Calculated properties

| formula | space group | method | VB1–VB2 splitting [eV] |
|---|---|---|---|
| La2Cd2SbPO2 | P4mm | r²SCAN | 0.00 |
| silver vanadium selenide (Ag3VSe4) | P-43m | r2SCAN+rVV10 | 0.00 |